Computed values

1. bare copper(111), RuO4 adsorbed on a full inhibitor layer of (dimethylamino)dimethyl(octyl)silane (bound by SiMe2(nOct)(NMe2) → SiC12H28N* + ½ H2; 1.3 per nm²), 1.48 nm² cell: r2SCAN+rVV10 (remark: not checked against measurements) E_ads of the molecule (negative = bound) -4.01 eV
2. Co impurity at the hcp Ru (11-21)[1-100] symmetric tilt GB, substituting for Ru, 1.19 solute atoms per nm²: PBEsol + Landauer transport (remark: the same calculation in r2SCAN missed its lab check on pure metals' clean boundaries; what a magnetic solute adds depends strongly on the functional; the functionals differ on the solute's moment; may not be converged) spin-up RA product 0.862 fΩ m², spin-resolved specific resistance (spin down) 0.826 fΩ m²
3. cubic zinc-blende GaN with 8.33% of the cations substituted by Zn and 4.17% by Nb, stress-free, one quasi-random Ga42Zn4Nb2N48 cell: DFT (LDA) (remark: the same calculation in HSE06 missed its lab check) computed band gap E_g (counting any defect levels) 1.03 eV
4. R3m InGaZnO4 with 25% of the In atoms replaced by La (3.1×10²¹ cm⁻³), crystal with Ga and Zn in separate layers, periodic array of neutral dopants, at the undoped r2SCAN lattice, no spin-orbit coupling: LAK on r2SCAN geometries (remark: not checked against measurements) no. of free carriers per dopant (host conduction or valence band) 0.00